PBEsol gives Pd2Pt2Cu (Cmcm) a ΔHf of -0.1 eV per atom. r2SCAN+D4 predicts that tetragonal ordered Cd0.2Hg0.8Se (I-4, No. 82) (remark: doubtful: it includes the strain energy of another functional's geometry) has a ΔHf of -0.3 eV per atom. optB88-vdW gives TiZrTaSe6 (P3m1) (remark: doubtful: it includes the strain energy of another functional's geometry) a ΔHf of -1.1 eV per atom. r2SCAN gives orthorhombic ordered InAs0.5P0.5 (Imm2, No. 44) a ΔHf of -0.1 eV per atom.